Simulation summary

Crystal, Symmetry, System, Theory, Remark, Result
L10 PtFe, -, "(110) facet, 5.7 Å slab", MEAM (force field), -, surface energy per unit area 2.76 J m⁻²
ScB3O6, C2, -, HSE06 hybrid DFT, -, calculated largest energy gap near the Fermi level 6.176 eV; calculated HOMO-LUMO gap 6.176 eV
indium aluminum oxide (InAlO3), P6_3/mmc, "(10-10) facet, 8.5 Å slab", DFT-LDA, -, IP 6.08 eV
MoAl5 intermetallic, R-3c, "neutral Al vacancy (next to 10 Al and 2 Mo), 48-atom cell, Mo-rich growth conditions", r2SCAN+rVV10, doubtful, defect formation energy 0.89 eV
Li3N, P6/mmm, "(10-10) surface, 15.6 Å film", DFT (PBE), -, calculated smallest direct gap 1.123 eV
iron cobalt nickel silicide (Fe2Co6NiSi3), P-3m1, "Ge-on-Si substitution (14-fold site), dopant: Ge, 11.1%", DFT (PBEsol), -, "cell parameter a 3.911 Å; c-axis length 9.624 Å; doped-site bond distance d_avg, averaged over the 14 nearest neighbours 2.582 Å; relative change in volume per atom 0.548 %"
rock-salt ScS, -, "(110) facet, 9.1 Å slab", DFT-LDA, doubtful: it includes the strain energy of another functional's geometry, surface energy per unit area 1.29 J m⁻²
cubic Ag2O, -, "(111) facet, 8.2 Å slab", WC, -, IP 5.11 eV
lithium copper phosphide (Li2CuP), P6_3/mmc, "Mg-on-Li substitution, on 1 of 16 sublattice sites", r2SCAN meta-GGA, -, N(E) within ~0.4 eV of EF 0.070 states/eV per atom
InGaAsSb, P3m1, "(11-20) facet, 8.7 Å slab", DFT (PBE), -, CBM depth below vacuum 3.93 eV
Sb4Se3Te3, P-1, "(110) facet, 14.0 Å slab", DFT (PBEsol), -, IP 4.86 eV
In2TeSe, R3m, "sheet, 1 layer", DFT-LDA, -, CBM effective mass 0.16 m_e
LaNiSi, I41md, -, PET-OMat-S (machine-learned potential), -, average volume per atom 20.4 A^3/atom
Mg2SnSiN4, I-4, "neutral Mg interstitial, 32-atom host supercell", DFT (PBEsol), -, maximum host-atom displacement Δr_max 0.521 Å
gallium aluminum phosphide (GaAl6P7), Cm, "neutral P vacancy (site 3 of 7), 42-atom host supercell", DFT (PBEsol), -, average outward movement of the atoms coordinating the defect site -0.231 Å; maximum host-atom displacement Δr_max 0.479 Å
NaCl-type LiH, -, "(110) facet, 14.1 Å slab", LAK, doubtful: it includes the strain energy of another functional's geometry, surface energy per unit area 0.77 J m⁻²